Formula & Symmetry & Theory & Frequency-pressure slope of the highest phonon mode [cm-1/GPa] & Grüneisen constant of the highest-frequency vibration & Minimum of −∂ln ωi/∂ln V over modes with ωi ≥ 50 cm-1 & Elastic bulk modulus [GPa] \\
\hline
PbCl2-type BaBrCl & Pnma & r²SCAN+rVV10 & 0.5 & 0.10 & -0.5 & 22 \\